First-principles data

formula	symmetry	system	method	remark	surface energy [J/m2]
LaYS3	P21/m	(010) surface, 11.9 Å film	DFT (r2SCAN)	-	0.89
ScHfIrPd	F-43m	(110) surface, 9.2 Å film	r²SCAN+SOC	doubtful: it includes the strain energy of another functional's geometry	1.51
Al2B3As3Sb2(010) surface	Imm2	thickness t = 3.7 Å	DFT (PBEsol)	doubtful: the cells may differ in a second way, such as a distortion that only some of them made, so their differences needn't come from the stated change	0.55
L21 TiPd2Al(110) surface	-	thickness t = 15.3 Å	r²SCAN+SOC	doubtful: it includes the strain energy of another functional's geometry	1.58
NaCrSe2 (sodium chromium selenide)	R3m	(11-20) surface, thickness t = 5.6 Å	DFT (LDA)	doubtful: it includes the strain energy of another functional's geometry	0.85
HfZrAs2S2(100) surface	Imm2	thickness t = 3.6 Å	DFT (PBEsol)	-	1.07
Zr2VN2 (zirconium vanadium nitride)	C2/m	(110) surface, thickness t = 8.2 Å	DFT (LDA)	doubtful: it includes the strain energy of another functional's geometry	3.11
Zr2Ni2GaSb (zirconium nickel gallium antimonide)	I-42d	(110) surface, thickness t = 8.4 Å	DFT (LDA)	doubtful: it includes the strain energy of another functional's geometry	2.11
Cs2TlSb (cesium thallium antimonide)	Imm2	(100) surface, thickness t = 11.5 Å	r²SCAN+D3(BJ)-ATM+SOC	doubtful: it includes the strain energy of another functional's geometry	0.36
Mn2Co2SiGe(11-20) surface	P-6m2	thickness t = 4.0 Å	DFT (PBEsol)	-	2.11
intermetallic TiAu2Al(110) surface	P4/mmm	thickness t = 8.6 Å	DFT (r2SCAN)	-	1.17
HfTa3Si2 (hafnium tantalum silicide)	Fmm2	(110) surface, thickness t = 4.4 Å	PET-OMAD-S (machine-learned potential)	-	2.41
Cd4HgS4Se(11-20) surface	R3m	thickness t = 6.2 Å	PET-OMAD-S (machine-learned potential)	-	0.39
intermetallic Nb4Pt(100) surface	C2/m	thickness t = 19.9 Å	DFT (r2SCAN)	-	3.22
BaMnF4 (barium manganese fluoride)	Cmc2_1	(010) surface, thickness t = 7.5 Å	LDA+U	not the ground state; doubtful: it includes the strain energy of another functional's geometry	0.47
In3AsS2	Immm	(001) surface, 11.9 Å film	DFT (r2SCAN)	-	0.51
MgLaAgIn	F-43m	(110) surface, 7.7 Å film	DFT (PBEsol)	-	0.89
intermetallic VNi2Ga(110) surface	P4/mmm	thickness t = 5.6 Å	GAM	doubtful: it includes the strain energy of another functional's geometry	2.09
Hf2Ta2NbC5 (hafnium tantalum niobium carbide)	I4/mmm	(001) surface, thickness t = 11.2 Å	HISS	doubtful: it includes the strain energy of another functional's geometry	1.90
HfTi4C2N3(001) surface	C2/m	thickness t = 19.3 Å	DFT (PBEsol)	-	2.61
intermetallic NbMo2(001) surface	I4/mmm	thickness t = 4.8 Å	PET-OMat-S (machine-learned potential)	-	3.38
Pt2Cu3Al2	R3m	(11-20) surface, 6.9 Å film	DFT (PBEsol)	-	1.69
intermetallic FeRhCoGa(110) surface	F-43m	thickness t = 4.1 Å	optPBE-vdW	doubtful: it includes the strain energy of another functional's geometry	1.84
intermetallic Mg2Rh(10-10) surface	P-62m	thickness t = 6.5 Å	DFT (PBEsol)	-	1.37
intermetallic Ta2W(0001) surface	P-3m1	thickness t = 8.5 Å	r²SCAN+SOC	-	3.04
LaHfNbN3	P21/m	(100) surface, 5.6 Å film	SevenNet-l3i5 (machine-learned potential)	-	1.39
YAuCuSi2	I-4m2	(100) surface, 6.1 Å film	r²SCAN+SOC	doubtful: it includes the strain energy of another functional's geometry	1.53
intermetallic Ag3Cu(11-20) surface	R-3m	thickness t = 4.2 Å	MACE-MPA-0 (machine-learned potential)	-	0.91
MnNi2Al3	P4/mmm	(110) surface, 7.9 Å film	DFT (r2SCAN)	doubtful: it includes the strain energy of another functional's geometry	1.70
LaO2 (lanthanum oxide)	C2/m	(010) surface, thickness t = 6.1 Å	DFT (LDA)	doubtful: it includes the strain energy of another functional's geometry	1.23
Bi2S3 (bismuth sulfide)	R-3c	(0001) surface, thickness t = 6.2 Å	DFT (r2SCAN)	-	0.33
GaSb (gallium antimonide)	I-4m2	(100) surface, thickness t = 8.2 Å	SevenNet-l3i5 (machine-learned potential)	-	0.30